When gaseous Ga(EtCp)Me2⁺ (doublet, rearranged, cation of: (ethylcyclopentadienyl)dimethylgallium) is calculated with ωB97X-D3(BJ), the Ga Hirshfeld charge is 0.57 e and the Hirshfeld atomic spin population of gallium is 0.02.

We ran ωB97X-D3(BJ) on gaseous Ga(vinyl)2⁺ (singlet, cation of: divinylgallium) and found that its Ga Hirshfeld charge is 0.83 e and its Hirshfeld charge on each vinyl ligand is 0.09 e.

When gaseous Ga(SiH3)2 (name: bis(silyl)gallium) is calculated with ωB97X-D3(BJ), the Ga Hirshfeld charge is 0.17 e, the Hirshfeld charge on each silyl ligand is -0.09 e, the Hirshfeld atomic spin population of gallium is 0.70 and the Hirshfeld spin population on each silyl ligand is 0.15.

When gaseous GaF3(py)⁻ (doublet, anion of: trifluoro(pyridine)gallium) is calculated with ωB97X-D3(BJ), the Ga Hirshfeld charge is 0.59 e, the per-atom F Hirshfeld charge is -0.38 e, the Hirshfeld charge on the pyridine ligand is -0.45 e, the Hirshfeld atomic spin population of gallium is 0.02, the Hirshfeld N_α − N_β for each F atom is 0.00 and the Hirshfeld spin population on the pyridine ligand is 0.98.

When gaseous GaMe2(GeH3)⁻ (doublet, anion of: (germyl)dimethylgallium) is calculated with ωB97X-D3(BJ), the Ga Hirshfeld charge is 0.03 e, the Hirshfeld charge q(CH3) of each methyl ligand is -0.31 e, the Hirshfeld charge on the germyl ligand is -0.40 e, the Hirshfeld atomic spin population of gallium is 0.69, the unpaired spin population on each methyl ligand from Hirshfeld analysis is 0.08 and the Hirshfeld spin population on the germyl ligand is 0.15.

We ran ωB97X-D3(BJ) on gaseous GaH(NH3) (name: amminehydridogallium) and found that its Ga Hirshfeld charge is 0.03 e, its Hirshfeld partial charge on the terminal hydrogen bound to the central gallium is -0.23 e and its net charge on the ammine ligand from Hirshfeld population analysis is 0.20 e.

We ran ωB97X-D3(BJ) on gaseous Ga(OMe)2 (name: dimethoxogallium) and found that its Ga Hirshfeld charge is 0.48 e, its Hirshfeld charge on each methoxy ligand is -0.24 e, its Hirshfeld atomic spin population of gallium is 0.69 and its integrated Hirshfeld spin density on each methoxo ligand is 0.15.

When gaseous GaMe(NMe2)⁻ (singlet, anion of: (dimethylamido)(methyl)gallium) is calculated with ωB97X-D3(BJ), the Ga Hirshfeld charge is -0.16 e, the methyl ligand charge (Hirshfeld) is -0.38 e and the Hirshfeld group charge q(NMe₂) is -0.46 e.